amorphous Si₂N₂O (NH₂: 1.7 nm⁻², OH: 3.4 nm⁻², NH: 3.4 nm⁻²), O atom (bonded to N of the surface; accepting an H bond from O) of reacted O3 (split into O2 (on Si) and H2NO (with NH2 from the slab, with no bond to the surface)), coverage = 0.85/nm2
functional: HSE06 ΔSCF on r2SCAN+rVV10 geometries
remark: not checked against measurements; one small patch, and a learned potential made the glass; the surface is metastable, as it has a lower form; other products may be lower; less sure, as electrons probably drifted into a level that the hole pulls down
O 1s binding energy shift relative to O bonded to O in gas-phase O₃: -3.11 eV

amorphous InGaZnO₄ generated with a cooling rate of 3 K/ps, hydroxyl's O at interstitial H (charge -1; with two electrons trapped on metals)
functional: LAK ΔSCF on r2SCAN geometries
remark: a learned potential made the glass; without the cell's charged background, about 0.2 eV higher per unit of positive charge; some sites may ionize in a larger cell; some sites aren't minima in HSE06; most sites include a lasting rearrangement of the glass; most sites are probably less stable than at charge +1
site-averaged O 1s CLS (33 sites, site BE minus mean O BE in the defect-free film): 1.18 eV
O 1s core-level binding energy shift relative to the O average in the defect-free film (minimum over 33 sites): 0.09 eV
shift in O 1s core-electron binding energy (ΔCEBE) from the O average of the film without defects, maximum of 33 sites: 2.28 eV
mean core-level binding-energy shift ΔE_B of O 1s (4 sites bonded to 1 Ga and 1 Zn, zero at the O average of the defect-free film): 1.35 eV
mean core-level binding-energy shift ΔE_B of O 1s (4 sites bonded to 2 In and 1 Zn, zero at the O average of the defect-free film): 1.51 eV

amorphous In-Ga-Zn-O (In:Ga:Zn = 3:1:1), O atom (neighbours In at 2.12 Å (which has 4 O), In at 2.13 Å (4 O), In at 2.28 Å (6 O), In at 2.40 Å (6 O); 2.31 Å from the defect) at an O vacancy (charge +2; the missing O was bonded to 2 In and 2 Zn; nearest metals Zn at 2.1 Å, In at 2.2 Å, In at 2.4 Å, Zn at 3.1 Å and In at 3.8 Å)
functional: r2SCAN ΔSCF
remark: not checked against measurements; a learned potential made the glass; without the cell's charged background, about 0.2 eV higher per unit of positive charge
core-electron binding energy shift ΔCEBE of O 1s from the O mean in the defect-free film: 0.82 eV

amorphous In-Ga-Zn-O (In:Ga:Zn = 10:1:1), hydroxyl's O at interstitial H (charge -1; with two electrons trapped on metals)
functional: r2SCAN ΔSCF
remark: a learned potential made the glass; without the cell's charged background, about 0.2 eV higher per unit of positive charge; most sites may ionize in a larger cell; some sites aren't minima in HSE06; most sites include a lasting rearrangement of the glass; most sites are probably less stable than at charge +1
O 1s XPS binding-energy shift from the element's average in the defect-free film (mean over the 10 sites 3-fold coordinated by In): 1.43 eV

NH₂-terminated α-cristobalite SiO₂(101) (4.9 NH₂/nm²), O atom (bonded to N of the surface) of reacted O3 (split into H2NO (with NH2 from the slab, with no bond to the surface) and O2 (on Si)), coverage = 0.61/nm2
functional: r2SCAN ΔSCF on r2SCAN+rVV10 geometries
remark: not checked against measurements; one of several forms of this termination; the surface is metastable, as it has a lower form; other products may be lower; less sure, as electrons probably drifted into a level that the hole pulls down
O 1s binding energy shift relative to O bonded to O in gas-phase O₃: -4.10 eV
ΔBE_final-state(O 1s) relative to O bonded to O in O₃(g): -2.21 eV

amorphous In-Ga-Zn oxide (In:Ga:Zn = 2:3:1), O atom (neighbours Ga at 1.85 Å (which has 4 O), In at 2.09 Å (5 O), In at 2.14 Å (4 O); 2.57 Å from the defect) at an O vacancy (charge +2; the missing O was bonded to 3 In; nearest metals In at 2.2 Å, In at 2.4 Å, In at 2.7 Å, Ga at 2.8 Å and Zn at 3.3 Å)
functional: r2SCAN ΔSCF
remark: not checked against measurements; a learned potential made the glass; without the cell's charged background, about 0.2 eV higher per unit of positive charge
core-electron binding energy shift ΔCEBE of O 1s from the O mean in the defect-free film: 0.38 eV

monoclinic ZrO₂ (space group P2₁/c), Mg_Zr–Vac_O center, charge -2, on the O site with 4 Zr at 2.15 to 2.27 Å, atom: O with 2 Zr at 2.00 to 2.09 Å and 1 Mg at 2.02 Å, 2.0 Å from the defect
functional: r2SCAN ΔSCF
remark: such values missed their lab check
O 1s XPS chemical shift vs. the equivalent site in the defect-free crystal: -0.76 eV
O 1s binding energy minus its site-averaged value in the defect-free lattice: -0.99 eV
initial-state O 1s binding-energy shift with respect to the corresponding site in the pristine crystal: -0.85 eV
ΔE_B(O 1s) due to final-state effects (vs. the same site in the pristine host): 0.09 eV

monoclinic HfO₂(010) between tungsten(110) electrodes, added O atom (bonded to 5 W at 1.93 to 2.31 Å; 2.5 Å into the electrode from the electrode's outer plane) at interstitial O (2.5 Å into the electrode from the electrode's outer plane) in a stack
functional: LAK ΔSCF on r2SCAN geometries
remark: atoms' shifts narrowly missed their lab check; one small model of the interface; the shift's zero is unsure by a few tenths of an eV; includes this model's interface dipole
O 1s binding energy minus its mean over atoms 3 to 5.5 Å from the metal in monoclinic HfO₂(010) without the defect: 1.15 eV

amorphous Al₂O₃ film on a β-Ga₂O₃(2̄01) substrate, O atom (bonded to 3 Ga at 1.86 to 1.95 Å; 2.5 Å from the defect's centre; 6.0 Å into the β-Ga2O3 from the other interface) at an O vacancy (charge 0; 6.0 Å into the β-Ga2O3 from the interface) in a stack
functional: HSE06 ΔSCF
remark: atoms' shifts narrowly missed their lab check; one small model of the interface; the glass has partly ordered
O 1s CLS vs. the mean O 1s line in pristine β-Ga₂O₃: 0.10 eV

bixbyite In₂O₃(001) capped with amorphous Al₂O₃, O atom (bonded to 3 Al at 1.73 to 1.90 Å; 2.2 Å from the defect's centre; 2.4 Å into the amorphous Al2O3 from the interface) at an O vacancy (charge 0; 1.9 Å into the amorphous Al2O3 from the interface) in a stack
functional: r2SCAN ΔSCF on HSE06 geometries
remark: atoms' shifts narrowly missed their lab check; one small model of the interface
change in the same atom's O 1s binding energy on introducing the defect: -0.17 eV

amorphous indium gallium oxide with an atomic In:Ga ratio of 3:1, O atom (of a hydroxyl; neighbours Ga at 2.04 Å (which has 5 O), In at 2.17 Å (5 O), In at 2.49 Å (5 O); H at 1.002 Å; 1.0 Å from the defect) at an O vacancy holding two H (charge +2; as one H on metal and a hydroxyl; the missing O was bonded to 3 In and 1 Ga; nearest metals Ga at 2.0 Å, In at 2.1 Å, In at 2.2 Å, In at 2.4 Å and In at 3.6 Å)
functional: LAK ΔSCF on r2SCAN geometries
remark: a learned potential made the glass; without the cell's charged background, about 0.2 eV higher per unit of positive charge
core-electron binding energy shift ΔCEBE of O 1s from the O mean in the defect-free film: 1.43 eV

(0001)-oriented hexagonal La₂O₃ with a hydroxylated surface carrying 10.0 OH sites per nm², O atom (in C6H17N2OZr; bonded to H and Zr, and to La of the surface; accepting an H bond from O) of the adsorbed product of the step O-Zr(NEtMe)3* + H2O → O-Zr(NEtMe)2(OH)* + HNEtMe (earlier: Zr(NEtMe)4 binds at O-H and loses NEtMe as HNEtMe), coverage = 0.83/nm2
functional: r2SCAN ΔSCF on r2SCAN+rVV10 geometries
remark: not checked against measurements; one of several forms of this termination; the surface is metastable, as it has a lower form; the product may have lower forms; a little less sure, as it converged slowly
O 1s XPS peak shift in binding energy, referenced to O with 2 bonded H neighbours in H₂O vapour: -4.85 eV
final-state component ΔE_final of the O 1s shift from O bonded to 2 H in H₂O gas: -3.30 eV

clean Co(0001) surface, O atom (bonded to C, and to 3 Co of the surface) of intact adsorbed CF3COOH, coverage = 1.19/nm2
functional: PBEsol ΔSCF on r2SCAN+rVV10 geometries
remark: not checked against measurements
O 1s BE shift (after adding the work function of the surface without adsorbates, reference: O attached to C in CF₃COOH vapor): -3.06 eV

amorphous InGaZn₄O₇ with an amorphous Al₂O₃ overlayer, O atom (bonded to 1 H at 0.97 Å, 2 Zn at 1.99 to 2.05 Å and 1 In at 2.22 Å; bonded to the added H; 6.7 Å into the amorphous InGaZn4O7 from the other interface) at interstitial H (charge +1; 6.9 Å into the amorphous InGaZn4O7 from the interface) in a stack
functional: PBEsol ΔSCF on HSE06 geometries
remark: atoms' shifts narrowly missed their lab check; one small model of the interface; atoms move off their sites
ΔBE(O 1s) vs. the interior mean of defect-free amorphous InGaZn₄O₇: 1.48 eV
ΔE_init(O 1s) relative to the mean binding energy inside defect-free a-InGaZn₄O₇: 0.68 eV
ΔBE(O 1s), final-state component, w.r.t. avg. BE inside defect-free a-InGaZn₄O₇: 0.80 eV

model 2 of the SiO₂/Si(001) interface, O atom (bonded to 2 Si at 1.61 Å with an angle of 128°; 2.3 Å from the defect's centre; 0.1 Å into the amorphous SiO2 from the interface) at a regular Si-Si bond with added Cl (charge 0; spin moment 1 μB; 1.0 Å into the Si from the interface) in a stack
functional: r2SCAN ΔSCF on HSE06 geometries
remark: atoms' shifts narrowly missed their lab check; one small model of the interface; the mean of any spin-split line; the named bond stays whole, and another breaks
change in the same atom's O 1s binding energy on introducing the defect: 0.20 eV

amorphous indium zinc oxide with an atomic In:Zn ratio of 1:3, O atom (neighbours Zn at 1.88 Å (which has 4 O), Zn at 1.91 Å (3 O), Zn at 1.97 Å (4 O); 2.32 Å from the defect) at an O vacancy with one H 3.4 Å away (charge -1; as H on metal; the missing O was bonded to 4 Zn; the metals nearest to the vacant site are In at 1.8 Å, Zn at 1.9 Å, Zn at 1.9 Å, Zn at 2.7 Å and Zn at 3.1 Å)
functional: HSE06 ΔSCF on r2SCAN geometries
remark: not checked against measurements; a learned potential made the glass; it may ionize in a larger cell; metals trap two of the electrons, and in HSE06 such forms are almost never as stable as charge +1; without the cell's charged background, about 0.2 eV higher per unit of positive charge
core-electron binding energy shift ΔCEBE of O 1s from the O mean in the defect-free film: -1.40 eV